Computed values

r2SCAN meta-GGA gives Ga7AuLa2 (No. 115) a ΔEf of -0.64 eV atom⁻¹.

r2SCAN meta-GGA gives Cu3Mo2O10 (P21/c) an elastic stiffness C11 of 38.9 GPa, an elastic stiffness C12 of 22.8 GPa, an elastic stiffness C13 of 20.5 GPa, an elastic stiffness C22 of 58.5 GPa, an elastic stiffness C23 of 20.9 GPa and an elastic stiffness C33 of 138 GPa.

r²SCAN + SOC gives NbF5 (No. 12) a spin-splitting energy ΔE (VB) of 0.00 meV, a k-linear spin-splitting coefficient of the valence band of 0.00 eV Å, a conduction-band spin splitting of 0.00 meV and a k-linear conduction-band spin-splitting coefficient of 0.00 eV Å.

r2SCAN meta-GGA predicts that Au2CaSr (No. 123) has an unscreened intraband plasma energy of 6.03 eV, a lowest plasmon energy of 10.77 eV, a Q_LSP (−ε′/ε″) at 633 nm of 1.0, a solar absorptivity of the opaque material of 35 %, a T_vis of a 10 nm film of 64 % and a spectral width of the indefinite-permittivity range of 0.00 eV.